DFT results

gas-phase reaction PbF4 → PbF3 + F by PBE0-D3(BJ) -> reactant Pb-F distance to the leaving group 1.972 Å, total Wiberg-Mayer bond order to the leaving ligand 0.66, relaxed bond force constant k_relaxed for the bond that dissociates 367 N/m, net charge on the dissociating ligand in the undissociated reactant from Bader analysis -0.60 e, electronic dissociation energy to unrelaxed fragments 298 kJ/mol